Calculated properties

PbSiGe2 [Cm], (010) surface, 6.3 Å film by LDA (remark: doubtful: it includes the strain energy of another functional's geometry) → surface energy γ 0.76 J/m2
ilmenite NaSbO<sub>3</sub> (10-11) surface [R-3, rhombohedral], 13.5 Å thick by PBE → surface energy γ 0.92 J/m2